one-shot HSE06 on r2SCAN+rVV10 orbitals and geometries predicts that a free-standing (-111) film of 6 cation layers cut from monoclinic (P21/c) HfO2 (with 2 H2O taken up on each face, doped with 2 N for O and 1 O vacancy per 44 Å² cell, dopants in the middle layers) (remark: not checked against measurements; sensitive to the arrangement of H; the k-mesh can miss a band edge) has an ionization potential (IP) at the face with the higher vacuum level of 7.13 eV, an E_vac − E_VBM at the surface with the lower E_vac of 6.83 eV, a χ (face with higher E_vac) of 2.58 eV, an electron affinity (EA) on the lower-vacuum-level side of 2.27 eV and a theoretical energy band gap (counting any surface states) of 4.55 eV.

r2SCAN+rVV10 gives a vacuum-separated Hf0.5Zr0.5O2 (-111) slab containing 6 cation layers and constructed from the monoclinic structure (space group P21/c) (Hf and Zr in alternate planes, with 2 H2O taken up on each face, doped with 2 N for O and 1 O vacancy per 44 Å² cell, dopants in the second cation layer at the face with the higher vacuum level before doping) (remark: not checked against measurements; sensitive to the arrangement of H; the k-mesh can miss a band edge) an ionisation potential at the surface with the higher vacuum level before doping of 6.45 eV, an ionization energy of the face with the lower pre-doping vacuum level of 6.20 eV, an electron affinity of the surface that had the higher vacuum level before doping of 2.97 eV, an EA of the face with the lower vacuum level before doping of 2.72 eV and a theoretical energy band gap (counting any surface states) of 3.48 eV.

r2SCAN+rVV10 gives an unsupported (011) nanosheet comprising 8 cationic layers of orthorhombic Pca21-ZrO2 (polar c axis, -1.5% in-plane biaxial strain, unpassivated) (remark: not checked against measurements; it may have no barrier to the lower form; only metastable; the k-mesh can miss a band edge) an ionization potential E_vac − E_VBM at the positively polarized surface of 4.54 eV, an ionisation potential at the negatively polarised face of 6.32 eV, an electron affinity (EA) on the face with positive polarisation charge of 1.84 eV, an E_vac − E_CBM at the negative polar face of 3.61 eV and a theoretical energy band gap (counting any surface states) of 2.71 eV.

one-shot HSE06 on r2SCAN+rVV10 orbitals and geometries gives an unsupported (111) nanosheet comprising 6 cationic layers of orthorhombic Pca21-Hf0.5Zr0.5O2 (polar axis c, Hf and Zr in alternate planes, with 1 × (OH⁻ added on the positive face and H⁺ added on the negative face), doped with 1 Ge for Hf per 45 Å² cell, dopants in the outermost cation layer at the polarization's positive face) (remark: not checked against measurements; sensitive to the arrangement of H; the k-mesh can miss a band edge) an ionization potential E_vac − E_VBM at the positively polarized surface of 8.57 eV, an ionisation potential at the negatively polarised face of 6.80 eV, an electron affinity (EA) on the face with positive polarisation charge of 3.22 eV, an E_vac − E_CBM at the negative polar face of 1.45 eV and a theoretical energy band gap (counting any surface states) of 5.35 eV.

one-shot HSE06 on r2SCAN+rVV10 orbitals and geometries predicts that an unsupported (111) nanosheet comprising 6 cationic layers of orthorhombic Pca21-Hf0.5Zr0.5O2 (polar axis c, Hf and Zr in alternate planes, with 1 × (OH⁻ added on the positive face and H⁺ added on the negative face), doped with 2 La for Hf and 1 O vacancy per 45 Å² cell, dopants in the middle layers) (remark: not checked against measurements; the doped film is only metastable; sensitive to the arrangement of H; the k-mesh can miss a band edge) has an ionization potential E_vac − E_VBM at the positively polarized surface of 7.36 eV, an ionisation potential at the negatively polarised face of 6.71 eV, an electron affinity (EA) on the face with positive polarisation charge of 2.09 eV, an E_vac − E_CBM at the negative polar face of 1.45 eV and a theoretical energy band gap (counting any surface states) of 5.27 eV.